{"formula": "ScZr2Sb", "sg": "P42/mmc", "case": "(210) surface", "xc": "r²SCAN+rVV10", "work function [eV]": 3.7}
{"formula": "tetragonal YCu₄Au₈", "sg": "I4/mmm", "xc": "r²SCAN, harmonic", "lowest optical phonon at Γ (negative if imaginary) by r2SCAN [cm⁻¹]": 41, "highest phonon at Γ without the LO shift by r2SCAN [cm⁻¹]": 224, "lowest phonon among the waves that double the cell (negative if imaginary) by r2SCAN [cm⁻¹]": 24, "most imaginary phonon (negative, or 0 if there is none) by r2SCAN [cm⁻¹]": 0, "top of the phonon spectrum by r2SCAN [cm⁻¹]": 235, "mean phonon frequency by r2SCAN [cm⁻¹]": 109}
{"formula": "orthorhombic Mg₂Al₂O₅", "sg": "Ima2", "xc": "DFT-HSE06", "theoretical least direct gap [eV]": 5.11}
{"formula": "trigonal Nd₂TeS₂", "sg": "P3̄m1", "xc": "HSE06+D3", "energy of formation [eV/atom]": -2.2}